Simulation summary

We ran ωB97M-V//ωB97X-D3(BJ) on gaseous TaF4(NH2) (name: amidotetrafluorotantalum) and found that its change in cation energy upon geometry optimization from the neutral structure is -1.27 eV and its ΔE_relax (anion, neutral geometry → anion geometry) is -0.49 eV.
We ran r2SCAN+rVV10 on the reaction Si-O + HF → Si-F + H-O of one molecule with one Si-O bond in low-k organosilicate glass (SiCOH) with a 2:3 CH3:Si ratio (Si27C18O45H54 supercell) (one bond selected for low ETS, r = 1.64 Å, θ(Si–O–Si) = 127°, nearest neighbors of attacked Si: 3 O and 1 C, of leaving O: 2 Si) (remark: the glass is a bond-switching model) and found that its zero-point shift in the energy of the molecular precursor state at the bond (free gas and empty glass as reference) is 0.07 eV, its zero-point energy correction to the transition-state energy relative to the free gas and the empty glass is 0.01 eV and its ZPE(products) − ZPE(free reactant molecule) − ZPE(empty glass) is 0.10 eV.
We ran HSE06 ΔSCF on r2SCAN+rVV10 geometries on a Cl atom (in Cl3Hf; bonded to Hf, and to Ga of the surface) of the adsorbed product of the step O-H* + HfCl4 → O-HfCl3* + HCl on amorphous InGaZnO4 with 6.9 OH per nm² (coverage 0.86 per nm²) (remark: its lab check passed, but had no case like this; one small patch, and a learned potential made the glass; the surface is metastable, as it has a lower form; the product may have lower forms) and found that its Cl 2p3/2 core ionization energy (relative to the vacuum level of the surface with no adsorbate, calibrated using one experimental peak) is 204.04 eV.
When the reaction O-H* + Ru(acac)2(CO)2 → O-Ru(acac)(CO)2* + Hacac (Ru(acac)2(CO)2 = bis(acetylacetonato)dicarbonylruthenium) on β-Si3N4(0001) with 6.0 OH and 6.0 NH per nm² (1.50 nm² cell, gas at 10 Pa) is calculated with transition-state theory on optB88-vdW//r2SCAN+rVV10 (remark: r2SCAN+rVV10 missed its lab check on sticking probabilities; the saddle may be that of another motion; the slab has a lower form), the log10 of net reaction events per site per second at 150 °C, disregarding competing reactions is -4.7, the log10 of net reaction events per site per second at 250 °C, disregarding competing reactions is -3.8, the log10 of net reaction events per site per second at 350 °C, disregarding competing reactions is -3.5 and the log10 of net reaction events per site per second at 450 °C, disregarding competing reactions is -3.3.